DFT results

RPBE//rev-vdW-DF2 gives the (100) surface of cubic AlRh (space group Pm-3m) (outer planes as cut: Al/Rh/Al/Rh at depths of 0.0/1.5/3.0/4.5 Å) (remark: not checked against measurements) a surface energy (at mid-range chemical potentials) of 2.54 J/m2.
HSE06 gives a Re_i center in Si-I (charge 0, spin 1/2, about D2 symmetry, nucleus: Si with 4 Si at 2.35 to 2.36 Å, 5.95 Å from the atom with the most spin, mean of 4 alike) (remark: sensitive to the k-mesh; the isotropic part lacks core polarization) a principal ²⁹Si hyperfine value (smallest in size) of -13.2 MHz, a principal ²⁹Si hyperfine value (middle in size) of -13.7 MHz and a principal ²⁹Si hyperfine value (largest in size) of -15.8 MHz.
HSE06 predicts that a Pb_Zn center in wurtzite ZnO has a distance from the Pb atom to its nearest neighbour, O (charge +2) of 2.05 Å, a displacement of the Pb atom from the lattice site (charge +2) of 0.03 Å, a distance from the Pb atom to its nearest neighbour, O (charge +1) of 2.16 Å, a displacement of the Pb atom from the lattice site (charge +1) of 0.03 Å, a distance from the Pb atom to its nearest neighbour, O (charge 0) of 2.26 Å and a displacement of the Pb atom from the lattice site (charge 0) of 0.13 Å.
LDA predicts that perovskite SrTiO3 ((001) film clamped to the lattice of BaSnO3, space group Ima2, pseudocubic axes a ≤ b) (remark: not checked against measurements; omits the quantum motion that keeps real SrTiO3 non-polar) has a mean polar displacement of Ti along a of 0.207 Å, a mean polar displacement of Ti along b of 0.207 Å and a mean polar displacement of Ti along c of 0.000 Å.
PBEsol at r2SCAN's lattice gives the Ti_Si-Mg_Si associate in β-Si3N4 (C1-symmetric defect with net charge -2) a mean distance from Mg to 4 N neighbours (for the defect's Mg) of 1.945 Å.
HSE06 predicts that an O atom (bonded to 1 Ga at 1.81 Å, 1 Zn at 1.87 Å and 1 In at 2.15 Å; 4.9 Å from the defect's centre; 1.8 Å into the amorphous In3GaZn2O8 from the interface) at an O vacancy (charge 0; 0.1 Å into the amorphous In3GaZn2O8 from the interface) in a stack of bilayer of a-Al2O3 on top of a-In3GaZn2O8 (remark: one small model of the interface; not converged with the cell's size) has an intrinsic-atomic-orbital (IAO) charge of O (ground state) of -0.99 e.
PBEsol on r2SCAN+rVV10 geometries predicts that RP Ca2SnO4 (stress-free, space group Pbca, the ideal Ruddlesden-Popper cell's axes a ≤ b) (remark: this method missed its lab check) has an optical permittivity along a of 3.97, an optical permittivity along b of 3.97 and an optical permittivity along c of 3.87.
r2SCAN+rVV10 with PBEsol's Born charges and ε∞ predicts that SrTiO3 in the perovskite structure with 1 H_i and 1 Ti-site Sc per 4 f.u. (lowest-energy configuration found, zero stress, space group P1, pseudocubic axes a ≤ b ≤ c, single-domain response at 0 K and constant strain) (remark: this method missed its lab check; the cell is polar, so this may be a frozen ferroelectric's response; omits the quantum motion that keeps real SrTiO3 non-polar) has a permittivity between fields of ±1 MV/cm (along b) of 108, a polarization induced by 1 MV/cm (along b, in the stiffer sense) of 9.13 μC/cm², an energy density stored at 1 MV/cm (along b, in the stiffer sense) of 3.39 J/cm³, a polarization induced by 1 MV/cm (along b, in the softer sense) of 9.75 μC/cm² and an energy density stored at 1 MV/cm (along b, in the softer sense) of 3.54 J/cm³.
LDA gives cubic rocksalt (B1) Al0.67Sc0.33N with magnesium and titanium substituting 2.08% and 2.08% of the cations, respectively (zero external stress, random alloy modelled by one Al30Sc16TiMgN48 SQS) (remark: not checked against measurements) a lattice constant a of 4.185 Å.
HISS gives a Ca_Al center in corundum (Al2O3) (spin-polarized, total moment 2 μB at charge state +1 and 1 μB at charge state 0) (remark: such values missed their lab check) an emission width at 0 K (electron capture at charge +1) of 0.92 eV.
r2SCAN ΔSCF on r2SCAN+rVV10 geometries gives an F atom (bonded to B; one of 2 alike) of intact adsorbed BF3 on amorphous InGaZnO4 with 6.9 OH per nm² (coverage 0.86 per nm²) (remark: its lab check passed, but had no case like this; one small patch, and a learned potential made the glass; the surface is metastable, as it has a lower form; partly dissociated, with a bond stretched by over 18%; a bond of the surface opens) a core-level F 1s binding energy (from the vacuum level of the adsorbate-free surface, calibrated to one measured line) of 690.80 eV.
HSE06 on r2SCAN+rVV10 geometries gives an isolated AlN(10-10) slab of 5 cation planes built from the P6_3mc wurtzite phase (zero adsorbate coverage) (remark: this method missed its lab check; the k-mesh can miss a band edge) an ionisation energy (from the bulk band edge, mean of both faces) of 6.85 eV.